DFT results

Crystal & Case & Theory & Force pulling the SiF back (at 8.34 fs) [eV/Å] & Force pulling the SiF back (at 17.09 fs) [eV/Å] & Force pulling the SiF back (at 27.59 fs) [eV/Å] & Force pulling the SiF back (at 39.59 fs) [eV/Å] & Force pulling the SiF back (at 53.09 fs) [eV/Å] & Force pulling the SiF back (at 71.09 fs) [eV/Å] \\
\hline
H/Si(110) (initially one H atop each surface Si) with 2.4 × 10¹⁴ cm⁻² of the H replaced by F & recoil ejection of SiF from the surface, single 10.07 eV recoil event, entire SiF fragment knocked perpendicularly away from the surface, initially held by 3 Si–Si bonds with its Si atom 1.31 Å lower than the highest atom, lateral cell area 1.25 nm², 0 K & r2SCAN molecular dynamics & 3.18 & 4.10 & 4.05 & 2.69 & 1.91 & 1.14 \\